DFT results

When CaZrSb₂ (space group #166) is calculated with MACE-MPA-0 (machine-learned potential) (remark: without LO-TO splitting), the ω_max(Γ) is 184 cm-1. We ran GFN1-xTB (tight binding) on MoWSSe₃ (space group #156) (uniaxial [0001] strain of +3%) (remark: doubtful: it relaxed to a cell whose proportions differ from the given one's by over 8%) and found that its mh* (harmonic average over directions) is 1.116 m_e, its energy relative to the unstrained structure is 3.631 meV atom⁻¹ and its applied uniaxial stress (σ > 0 for tension) is 1.895 GPa. We ran MACE-MPA-0 (machine-learned potential) on Ni₃Pt (space group #225) and found that its ΔHf is 0.04 eV per atom. When Tl (space group P63/mmc) is calculated with PET-OMAD-S (machine-learned potential) (remark: without LO-TO splitting), the ω_max(Γ) is 80 cm-1.